free-standing (-111) slab of monoclinic (P21/c) HfO2 with 6 cation layers, with 2 H2O taken up on each face, doped with 1 Al for Hf and 1 interstitial H per 44 Å² cell, dopants in the middle layers
functional: LDA on r2SCAN+rVV10 geometries
remark: not checked against measurements; sensitive to the arrangement of H
magnitude of the change on doping in the vacuum-level step: 0.22 eV

slab model of the tetragonal ZrO2 (101) surface (P42/nmc, free-standing, 6 cation layers), indexed on a 3.6 × 3.6 × 5.2 Å cell, with 2 H2O taken up on each face, doped with 2 La for Zr and 1 O vacancy per 45 Å² cell, dopants in the middle layers
functional: r2SCAN+rVV10
remark: not checked against measurements; sensitive to the arrangement of H
magnitude of the change on doping in the vacuum-level step: 0.19 eV